First-principles data

the aqueous cleavage of the Si-Sb bond of SiF3-SbH2 (a cluster model of antimony-doped silicon) by HF (3 added explicit waters, c(etchant) = 1 mol/L, along the associative path) was studied in r²SCAN-D4/SMD//B3LYP-D4 (remark: this method missed its lab check), where its G_rel of the reactant complex (RC) at 25 °C, with the infinitely separated reactants set to zero equals 29.9 kJ mol⁻¹, its first transition-state free energy with respect to infinitely separated reactants (silicon–fluorine bond formation and hydrogen transfer, 25 °C) equals 32.0 kJ mol⁻¹, its Gibbs free energy of the first intermediate (adduct) relative to the separated reactants at 25 °C equals 6.1 kJ mol⁻¹, its Gibbs energy of the Si–O bond-forming transition state (TS2) at 25 °C measured from the reactants at infinite separation equals 45.0 kJ mol⁻¹, its Gibbs free energy of the second intermediate (adduct) relative to the separated reactants at 25 °C equals 34.1 kJ mol⁻¹ and its ΔG(separated reactants → TS3, 25 °C) for Si–Sb cleavage coupled with 2 H transfers equals 53.4 kJ mol⁻¹.
the reactant complex of the gas-phase oxygen transfer NbCp(CO)3 + N2O → NbOCp(CO)3 + N2 (S = 0) was studied in ωB97M-V//ωB97X-D3(BJ) (remark: not checked against measurements), where its relative enthalpy ΔH at 298 K (isolated reactants taken as zero) equals -69.7 kJ mol⁻¹.